{"compound": "C20H15OPS2", "space_group": "P-1", "method": "r2SCAN+rVV10", "electron effective mass m* [m0]": 4.50}
{"compound": "FeMgO₃", "space_group": "R3̄, #148", "method": "r2SCAN+U", "electron effective mass m* [m0]": 8.20}
{"compound": "AgAs₁₅", "space_group": "P1̄, #2", "method": "r2SCAN+rVV10", "electron effective mass m* [m0]": 0.48}
{"compound": "Mn₃FeP₄O₁₆", "space_group": "Cm, #8", "method": "r2SCAN+U", "electron effective mass m* [m0]": 2.80}
{"compound": "ScLi₂Cs₃Br₈", "space_group": "P3̄m1, #164", "method": "r2SCAN+rVV10", "electron effective mass m* [m0]": 6.10}
{"compound": "VInRbBr₆", "space_group": "P3̄1c, #163", "method": "r2SCAN+U+rVV10", "electron effective mass m* [m0]": 1.10}
{"compound": "YF₃", "space_group": "Pm3̄m, #221", "method": "DFT-r2SCAN", "electron effective mass m* [m0]": 0.67}
{"compound": "KAg3Mn(CN)6", "space_group": "P312", "method": "DFT-r2SCAN", "electron effective mass m* [m0]": 0.67}
{"compound": "Sr3Si4", "space_group": "P42/mnm", "method": "DFT-r2SCAN", "electron effective mass m* [m0]": 0.74}
{"compound": "Hg₂Rb₂Te₂S", "space_group": "C2/m, #12", "method": "r2SCAN+rVV10", "electron effective mass m* [m0]": 0.29}
{"compound": "MnY₂Na₃O₆", "space_group": "C2/m, #12", "method": "r2SCAN+U", "electron effective mass m* [m0]": 4.40}
{"compound": "PaNd₂Cs₂Se₆", "space_group": "C2/m, #12", "method": "r2SCAN+rVV10", "electron effective mass m* [m0]": 1.30}